Computed values

LaSc2Mg9 [R-3m, rhombohedral] | DFT (r2SCAN) | principal EFG component Vzz at the La site -4.11 ×10²¹ V/m² | lanthanum electric field gradient (EFG) asymmetry parameter 0.00 | unsigned quadrupole coupling constant (QCC) of La 20.5 MHz | highest zero-field quadrupole resonance frequency of the La nuclei 4.38 MHz | principal EFG component Vzz at the Sc site 0.49 ×10²¹ V/m² | scandium electric field gradient (EFG) asymmetry parameter 0.00